First-principles data

Q: What does r2SCAN+rVV10 give for AgGeO3 (space group Pmma, no. 51)?
A: The effective hole mass for density of states calculations is 12 m₀, the effective density of states for holes at room temperature is 1.1e+21 per cm³ and the VB1–VB2 splitting in the spin channel of the VBM is 0.00 eV.

Q: What does r2SCAN+rVV10 give for GeSiS3 (space group P2_1/c, no. 14)?
A: The effective hole mass for density of states calculations is 4.1 m₀, the effective density of states for holes at room temperature is 2.1e+20 per cm³ and the energy offset between the first and second valence bands is 0.03 eV.

Q: What does r2SCAN+rVV10 give for CuScCl4 (space group C2/c)?
A: The effective hole mass for density of states calculations is 6.3 m₀, the effective density of states for holes at room temperature is 4e+20 per cm³ and the energy offset between the first and second valence bands is 0.00 eV.

Task: estimate the r2SCAN+rVV10 result for ZrNAt (space group Pmmn, no. 59).
Answer: effective hole mass for density of states calculations 0.78 m₀, effective density of states for holes at room temperature 1.7e+19 per cm³ and energy offset between the first and second valence bands 0.16 eV

Q: What does r2SCAN+rVV10 give for struvite-type RbMgPO4·6H2O?
A: The effective hole mass for density of states calculations is 18 m₀, the effective density of states for holes at room temperature is 1.9e+21 per cm³ and the energy offset between the first and second valence bands is 0.00 eV.

Task: estimate the r2SCAN+rVV10 result for ScIBr (space group P2_1/m, no. 11).
Answer: effective hole mass for density of states calculations 5.5 m₀, effective density of states for holes at room temperature 3.3e+20 per cm³ and VB1–VB2 splitting in the spin channel of the VBM 0.00 eV

Task: estimate the r2SCAN+rVV10 result for chromium uranium selenide (CrUSe4) (space group P2/m, no. 10).
Answer: effective hole mass for density of states calculations 3.1 m₀, effective density of states for holes at room temperature 1.3e+20 per cm³ and VB1–VB2 splitting in the spin channel of the VBM 0.09 eV

Task: estimate the DFT-r2SCAN result for Na(H2SeO3)(HSeO3) (space group Pc).
Answer: effective hole mass for density of states calculations 7.9 m₀, effective density of states for holes at room temperature 5.5e+20 per cm³ and energy offset between the first and second valence bands 0.00 eV

Q: What does r2SCAN+rVV10 give for LuSCl (space group Pmmn)?
A: The effective hole mass for density of states calculations is 2.4 m₀, the effective density of states for holes at room temperature is 9e+19 per cm³ and the energy offset between the first and second valence bands is 0.00 eV.

Q: What does r2SCAN+rVV10 give for PaO2Br (space group Cmcm)?
A: The effective hole mass for density of states calculations is 2.4 m₀, the effective density of states for holes at room temperature is 9.5e+19 per cm³ and the energy offset between the first and second valence bands is 0.01 eV.

Q: What does DFT-r2SCAN give for CsAlH2 (space group Cmcm)?
A: The effective hole mass for density of states calculations is 1.2 m₀, the effective density of states for holes at room temperature is 3.4e+19 per cm³ and the energy offset between the first and second valence bands is 1.60 eV.

Task: estimate the r2SCAN+rVV10 result for santite (KB5O6(OH)4·2H2O).
Answer: effective hole mass for density of states calculations 7.8 m₀, effective density of states for holes at room temperature 5.5e+20 per cm³ and energy offset between the first and second valence bands 0.00 eV

Q: What does r2SCAN+rVV10 give for MoO2Br2 (space group Pmm2, no. 25)?
A: The effective hole mass for density of states calculations is 2.2 m₀, the effective density of states for holes at room temperature is 8.3e+19 per cm³ and the energy offset between the first and second valence bands is 0.38 eV.

Task: estimate the r2SCAN+rVV10 result for BaAsSe2F (space group P-1, no. 2).
Answer: effective hole mass for density of states calculations 5.0 m₀, effective density of states for holes at room temperature 2.8e+20 per cm³ and energy offset between the first and second valence bands 0.02 eV

Task: estimate the r2SCAN+rVV10 result for RaPdCl5 (space group Immm).
Answer: effective hole mass for density of states calculations 2.0 m₀, effective density of states for holes at room temperature 6.9e+19 per cm³ and VB1–VB2 splitting in the spin channel of the VBM 0.95 eV

Q: What does r2SCAN+rVV10 give for Mg(O2)F2 (space group C2/m)?
A: The effective hole mass for density of states calculations is 16 m₀, the effective density of states for holes at room temperature is 1.5e+21 per cm³ and the VB1–VB2 splitting in the spin channel of the VBM is 0.24 eV.

Q: What does r2SCAN+rVV10 give for TlPCl3 (space group P-1, no. 2)?
A: The effective hole mass for density of states calculations is 1.5 m₀, the effective density of states for holes at room temperature is 4.5e+19 per cm³ and the energy offset between the first and second valence bands is 0.36 eV.

Task: estimate the r2SCAN+rVV10 result for potassium sodium lead sulfide (KNaPbS2) (space group C2/m, no. 12).
Answer: effective hole mass for density of states calculations 4.1 m₀, effective density of states for holes at room temperature 2.1e+20 per cm³ and energy offset between the first and second valence bands 0.12 eV

Q: What does r2SCAN+rVV10 give for CaSeO4·2H2O (space group C2/c, no. 15)?
A: The effective hole mass for density of states calculations is 14 m₀, the effective density of states for holes at room temperature is 1.3e+21 per cm³ and the energy offset between the first and second valence bands is 0.01 eV.

Task: estimate the r2SCAN+U+rVV10 result for CoZrBr6 (space group C2/c).
Answer: effective hole mass for density of states calculations 11 m₀, effective density of states for holes at room temperature 8.9e+20 per cm³ and VB1–VB2 splitting in the spin channel of the VBM 0.00 eV

Task: estimate the r2SCAN+rVV10 result for ordered CdI1.5Br0.5 (space group Pmm2, no. 25).
Answer: effective hole mass for density of states calculations 2.8 m₀, effective density of states for holes at room temperature 1.2e+20 per cm³ and energy offset between the first and second valence bands 0.03 eV

Task: estimate the r2SCAN+rVV10 result for AuSeO3Cl (space group P-1, no. 2).
Answer: effective hole mass for density of states calculations 8.1 m₀, effective density of states for holes at room temperature 5.8e+20 per cm³ and energy offset between the first and second valence bands 0.00 eV

Q: What does r2SCAN+rVV10 give for magnesium gallium bromide (MgGa2Br4) (space group C2/m, no. 12)?
A: The effective hole mass for density of states calculations is 3.0 m₀, the effective density of states for holes at room temperature is 1.3e+20 per cm³ and the energy offset between the first and second valence bands is 0.78 eV.

Q: What does DFT-r2SCAN give for CaOBr2 (space group Cm, no. 8)?
A: The effective hole mass for density of states calculations is 2.2 m₀, the effective density of states for holes at room temperature is 8.3e+19 per cm³ and the energy offset between the first and second valence bands is 0.17 eV.

Task: estimate the r2SCAN+U+rVV10 result for Fe2Cl3F (space group C2/m, no. 12).
Answer: effective hole mass for density of states calculations 11 m₀, effective density of states for holes at room temperature 8.7e+20 per cm³ and VB1–VB2 splitting in the spin channel of the VBM 0.00 eV

Task: estimate the r2SCAN+rVV10 result for ordered Sr0.5Ca0.5I2 (space group P2/m, no. 10).
Answer: effective hole mass for density of states calculations 1.1 m₀, effective density of states for holes at room temperature 3e+19 per cm³ and energy offset between the first and second valence bands 0.21 eV

Q: What does r2SCAN+rVV10 give for PbIBr2 (space group C2/m, no. 12)?
A: The effective hole mass for density of states calculations is 5.6 m₀, the effective density of states for holes at room temperature is 3.3e+20 per cm³ and the energy offset between the first and second valence bands is 0.33 eV.

Task: estimate the r2SCAN+rVV10 result for C16H12CdN2O8 (space group P2/c, no. 13).
Answer: effective hole mass for density of states calculations 18 m₀, effective density of states for holes at room temperature 1.9e+21 per cm³ and energy offset between the first and second valence bands 0.00 eV

Task: estimate the r2SCAN+rVV10 result for C12H8AgN2O4 (space group P2_1/c, no. 14).
Answer: effective hole mass for density of states calculations 14 m₀, effective density of states for holes at room temperature 1.4e+21 per cm³ and VB1–VB2 splitting in the spin channel of the VBM 0.84 eV

Q: What does r2SCAN+rVV10 give for SiAs2 (space group Pnma, no. 62)?
A: The effective hole mass for density of states calculations is 1.3 m₀, the effective density of states for holes at room temperature is 3.7e+19 per cm³ and the energy offset between the first and second valence bands is 0.00 eV.

Task: estimate the r2SCAN+rVV10 result for C12H14O16Zn3 (space group P-1, no. 2).
Answer: effective hole mass for density of states calculations 13 m₀, effective density of states for holes at room temperature 1.2e+21 per cm³ and energy offset between the first and second valence bands 0.26 eV

Q: What does r2SCAN+rVV10 give for C12H12NaO12Sm (space group C222_1, no. 20)?
A: The effective hole mass for density of states calculations is 5.5 m₀, the effective density of states for holes at room temperature is 3.2e+20 per cm³ and the energy offset between the first and second valence bands is 0.24 eV.